Simulation summary

crystal, space group, system, theory, Bader charge on Fe [e], μ(Fe) [μ_B], relaxation volume ΔV_rel [Å^3], shortest Fe-Si interatomic distance [Å], shortest Fe-Ta interatomic distance [Å]
TaSi2, P6222, interstitial Fe, r²SCAN, -1.67, 0.9, 13.7, 2.11, 2.67